Calculated properties

- SnZnTi (space group Amm2): r²SCAN average atomic basin volume of titanium from Bader analysis 12.5 Å3, average atomic basin volume of zinc from Bader analysis 16.5 Å3, average atomic basin volume of tin from Bader analysis 24.1 Å3
- ordered GaTeI0.5Cl0.5 (space group Cm): r2SCAN+rVV10 average atomic basin volume of gallium from Bader analysis 16.2 Å3, average atomic basin volume of tellurium from Bader analysis 44.2 Å3, average atomic basin volume of iodine from Bader analysis 47.0 Å3, average atomic basin volume of chlorine from Bader analysis 36.1 Å3
- Rh5Y2B2Sb (space group P4/mbm): r²SCAN average atomic basin volume of yttrium from Bader analysis 13.2 Å3, average atomic basin volume of rhodium from Bader analysis 17.2 Å3, average atomic basin volume of boron from Bader analysis 8.5 Å3, average atomic basin volume of antimony from Bader analysis 19.3 Å3
- ScCoPdAl (space group F-43m): r²SCAN average atomic basin volume of scandium from Bader analysis 9.8 Å3, average atomic basin volume of cobalt from Bader analysis 17.1 Å3, average atomic basin volume of palladium from Bader analysis 23.0 Å3, average atomic basin volume of aluminum from Bader analysis 9.6 Å3
- Ti4InN3 (space group P63/mmc): r²SCAN average atomic basin volume of indium from Bader analysis 23.8 Å3, average atomic basin volume of titanium from Bader analysis 9.1 Å3, average atomic basin volume of nitrogen from Bader analysis 11.5 Å3
- SnCrTe4 (space group Imma): r2SCAN+rVV10 average atomic basin volume of chromium from Bader analysis 12.0 Å3, average atomic basin volume of tin from Bader analysis 21.1 Å3, average atomic basin volume of tellurium from Bader analysis 36.9 Å3
- PtLa6P2Se3 (space group C2/m): r2SCAN+rVV10 average atomic basin volume of lanthanum from Bader analysis 22.7 Å3, average atomic basin volume of platinum from Bader analysis 34.6 Å3, average atomic basin volume of phosphorus from Bader analysis 32.0 Å3, average atomic basin volume of selenium from Bader analysis 33.5 Å3
- Cr2Cs2O7 (space group C2/c): r²SCAN average atomic basin volume of cesium from Bader analysis 35.7 Å3, average atomic basin volume of chromium from Bader analysis 7.5 Å3, average atomic basin volume of oxygen from Bader analysis 19.1 Å3
- Y3MnO7 (space group C2221): r2SCAN+U average atomic basin volume of yttrium from Bader analysis 12.2 Å3, average atomic basin volume of manganese from Bader analysis 6.9 Å3, average atomic basin volume of oxygen from Bader analysis 13.6 Å3
- Al4IrNiSr2 (space group Amm2): r²SCAN average atomic basin volume of strontium from Bader analysis 20.4 Å3, average atomic basin volume of nickel from Bader analysis 29.4 Å3, average atomic basin volume of iridium from Bader analysis 40.7 Å3, average atomic basin volume of aluminum from Bader analysis 15.3 Å3
- CsNaSnBr4 (space group P21/m): r2SCAN+rVV10 average atomic basin volume of cesium from Bader analysis 39.0 Å3, average atomic basin volume of sodium from Bader analysis 10.2 Å3, average atomic basin volume of tin from Bader analysis 25.8 Å3, average atomic basin volume of bromine from Bader analysis 41.8 Å3
- Ru5MnSc6 (space group Immm): r²SCAN average atomic basin volume of scandium from Bader analysis 10.3 Å3, average atomic basin volume of manganese from Bader analysis 18.7 Å3, average atomic basin volume of ruthenium from Bader analysis 23.9 Å3
- C14H20N6O8S2Zn (space group P-1): r2SCAN+rVV10 average atomic basin volume of zinc from Bader analysis 8.9 Å3, average atomic basin volume of carbon from Bader analysis 9.0 Å3, average atomic basin volume of oxygen from Bader analysis 17.3 Å3, average atomic basin volume of nitrogen from Bader analysis 14.0 Å3, average atomic basin volume of hydrogen from Bader analysis 3.7 Å3, average atomic basin volume of sulfur from Bader analysis 29.2 Å3
- CrPt6Zn (space group P4/mmm): r²SCAN average atomic basin volume of chromium from Bader analysis 9.3 Å3, average atomic basin volume of platinum from Bader analysis 16.5 Å3, average atomic basin volume of zinc from Bader analysis 9.8 Å3
- Rh3Ho2Ge5 (space group Ibam): r²SCAN average atomic basin volume of holmium from Bader analysis 16.2 Å3, average atomic basin volume of rhodium from Bader analysis 19.3 Å3, average atomic basin volume of germanium from Bader analysis 17.0 Å3
- PtRhRuTi (space group Pmmm): r²SCAN average atomic basin volume of titanium from Bader analysis 8.8 Å3, average atomic basin volume of ruthenium from Bader analysis 15.2 Å3, average atomic basin volume of rhodium from Bader analysis 15.3 Å3, average atomic basin volume of platinum from Bader analysis 17.7 Å3